DFT results

- ZrSn$_3$Se$_8$, 2D sheet: MACE-MPA-0 (machine-learned potential) E$_f$ -0.6 eV atom⁻¹
- NaZn$_{13}$ [Fm$\bar{3}$c], neutral Zn monovacancy (10-fold site), 28-atom cell, Zn-rich: MACE-MPA-0 (machine-learned potential) energy of formation 0.6 eV
- InAl$_2$P$_3$(11$\bar{2}$0) [P3m1], 4.0 Å film: PBEsol+D3(BJ) valence band maximum below the vacuum level 5.8 eV
- GaAlP2 [I-42d], (110) surface, 3.9 Å film: PBE (remark: doubtful: it includes the strain energy of another functional's geometry) surface energy 0.7 J/m2
- Mo2S3Te [P21/m]: PET-MAD-S 1.6+D3(BJ) (machine-learned potential) E$_f$ -0.8 eV atom⁻¹
- Co$_2$Pd(11$\bar{2}$0) [P$\bar{3}$m1], 5.3 Å film: PBE surface energy 1.8 J/m2
- B$_2$NP(11$\bar{2}$0) [P3m1], 7.2 Å film: HSE06@PBE theoretical minimum vertical band gap 1.983 eV
- HfCoSi(1 1 0) [F$\bar{4}$3m], 4.1 Å film: PBE ⟨d$_{NN}$⟩ 2.301 angstrom, geometric slab thickness excluding atomic radii 2.254 angstrom, shortest interatomic distance d$_{min}$ 2.279 angstrom